Calculated properties

Within GGA-PBE, a 2D form of WMoSe$_{4}$ (+1.5% uniaxial strain in its plane, at right angles to a shortest lattice vector) is found to have a lowest optical phonon at the zone centre (negative if imaginary) of 97.68 cm⁻¹.
Gd$_{2}$AuGeSi$_{2}$ in Fmmm was studied in PBE+U, where its lattice constant a equals 8.323 Å, its lattice constant b equals 8.333 Å and its lattice constant c equals 14.47 Å.
Within PBE+D3(BJ), PtSSe in Cm (Cm order) is found to have a volume of 18.7 Å³ per atom.
Within r²SCAN, TaCd3 in Pm-3m (+1% biaxial strain in the (001) plane) is found to have a density of states within about 0.2 eV of the Fermi level of 0.357 states/eV per atom, a mean Fermi velocity of 5.461 10⁵ m/s, an energy relative to the unstrained cell of 1.498 meV/atom and a mean in-plane stress, positive in tension of 1.396 GPa.